DFT results

Within hybrid DFT (HSE06), AcCuOsO6 (space group P1, no. 1) is found to have a size of the largest magnetic moment inside any copper atomic sphere of 0.71 μB, a size of the largest magnetic moment inside any osmium atomic sphere of 0.39 μB and a size of the largest magnetic moment inside any oxygen atomic sphere of 0.15 μB.

Within r²SCAN+U, CaNiOs2O8 (space group Cmmm, no. 65) is found to have an average Bader charge of Ca of 1.61 e, an average Bader charge of Ni of 1.42 e, an average Bader charge of Os of 2.52 e and an average Bader charge of O of -1.01 e.

Within DFT (r2SCAN), Y3IrIn3Ge2 (space group P-62m, no. 189) is found to have a germanium electric field gradient (Vzz) of -9.40 ×10²¹ V/m², an electric field gradient asymmetry η at the germanium nucleus of 0.00, an unsigned quadrupole coupling constant (QCC) of Ge of 44.5 MHz and a frequency of the uppermost Ge NQR line of 7.42 MHz.

Ca2Ni4RhSb3 (space group P-4m2, no. 115) was studied in DFT (r2SCAN), where its magnetic moment equals 0.0 μ_B/atom.